Simulation summary

4H-carborundum, N<sub>C</sub>-Mg<sub>Si</sub> pair, 4H polytype, charge +1, spin 1, on the hexagonal site of C and the quasi-cubic site of Si, about Cs symmetry, nucleus: Si with 4 C at 1.87 to 1.90 Å, 1.87 Å from the atom with the most spin, mean of 2 alike; PBEsol on HSE06 geometries (remark: the isotropic part lacks core polarization); isotropic HFCC of ²⁹Si: 6.79 MHz; anisotropic HF interaction constant b for ²⁹Si (defined by A∥ = a + 2b): -0.59 MHz
c-elemental silicon, Cl<sub>i</sub>, charge 0, spin 1/2, about C2 symmetry, nucleus: Si with 4 Si at 2.30 to 2.38 Å, 2.37 Å from the atom with the most spin, mean of 2 alike; HSE (remark: the cell is far too small for this state; sensitive to the k-mesh; the isotropic part lacks core polarization); isotropic HFCC of ²⁹Si: -19.2 MHz; anisotropic HF interaction constant b for ²⁹Si (defined by A∥ = a + 2b): -1.00 MHz